DFT results

KCuMoS4 (space group I-4)
functional: r²SCAN
ε_elec from r2SCAN: 5.43

RbNaSiF6 (space group P42/mmc)
functional: r²SCAN
ε_elec from r2SCAN: 1.82

Cs4BiBr3 (space group C2/m)
functional: r²SCAN
ε_elec from r2SCAN: 4.06

LuBi2O4I (space group P4/mmm)
functional: r²SCAN
ε_elec from r2SCAN: 6.03

Tl4SnS4 (space group P-421c)
functional: r²SCAN
ε_elec from r2SCAN: 7.10

Cu3PSeS3 (space group Pmn21)
functional: r²SCAN
ε_elec from r2SCAN: 8.81

BaSr(CO3)2 (space group R-3c)
functional: r²SCAN
ε_elec from r2SCAN: 2.56

K2Sr(O2)2 (space group Ibam)
functional: r²SCAN
ε_elec from r2SCAN: 2.63

HgPdF4 (space group I4/mcm)
functional: r²SCAN
ε_elec from r2SCAN: 3.77

RbCuSe (space group P63/mmc)
functional: r²SCAN
ε_elec from r2SCAN: 6.71

CsPt2ScTe6 (space group P-31m)
functional: r²SCAN
ε_elec from r2SCAN: 10.12

rock salt BeO
functional: r²SCAN
ε_elec from r2SCAN: 3.46
measured: BeO (P63mc): electronic permittivity = 2.95 (square of refractive index)